DFT results

[rVV10] C3BrN (space group P21/m, #11), P = 2 GPa: frequency of the lowest Γ-point optical mode (negative values denote imaginary frequencies) = 52.91 cm^-1
[DFT (PBEsol)] CsBeBrCl2 (space group Cc, #9), uniaxially strained by +2.4% along [100]: frequency of the lowest Γ-point optical mode (negative values denote imaginary frequencies) = 36.24 cm^-1, direction-averaged optical dielectric constant = 2.660, zero-frequency electronic refractive index (directional average) = 1.631
[DFT (r2SCAN)] YNaOS (space group R-3m, #166), same cell size and shape as YAgOS: frequency of the lowest Γ-point optical mode (negative values denote imaginary frequencies) = 110.3 cm^-1
[DFT (r2SCAN)] CdSnO3 (space group Cmcm, #63): frequency of the lowest Γ-point optical mode (negative values denote imaginary frequencies) = 74.13 cm^-1
[DFT (PBEsol)] Ba2SrW2O9 (space group R-3m), +3.38% shear strain between [1-100] and [0001]: frequency of the lowest Γ-point optical mode (negative values denote imaginary frequencies) = -31.65 cm^-1, direction-averaged optical dielectric constant = 4.932, zero-frequency electronic refractive index (directional average) = 2.221
[DFT (PBEsol)] InGaPAs (space group P3m1, #156): frequency of the lowest Γ-point optical mode (negative values denote imaginary frequencies) = 33.28 cm^-1
[PET-OMAD-S (machine-learned potential)] CdZn3O4 (space group R3m), at 3 GPa: frequency of the lowest Γ-point optical mode (negative values denote imaginary frequencies) = 39.12 cm^-1
[PET-OMat-S (machine-learned potential)] Hf2ZrTi3N6 (space group C2/m, #12), P = 9 GPa: frequency of the lowest Γ-point optical mode (negative values denote imaginary frequencies) = 98.16 cm^-1
[DFT (r2SCAN)] Fe7Al2 (space group P-3m1, #164), under biaxial strain of +2.4% in the (0001) plane: frequency of the lowest Γ-point optical mode (negative values denote imaginary frequencies) = 99.16 cm^-1
[MACE-MPA-0 (machine-learned potential)] orthorhombic Ag3Sn, under biaxial strain of -1% in the (001) plane: frequency of the lowest Γ-point optical mode (negative values denote imaginary frequencies) = 50.94 cm^-1
[DFT (PBEsol)] VIr2Zn (space group P4/mmm, #123): frequency of the lowest Γ-point optical mode (negative values denote imaginary frequencies) = 88.26 cm^-1
[DFT (r2SCAN)] SrCaSn2O6 (space group Imm2, #44): frequency of the lowest Γ-point optical mode (negative values denote imaginary frequencies) = 14.60 cm^-1, direction-averaged optical dielectric constant = 3.943, zero-frequency electronic refractive index (directional average) = 1.986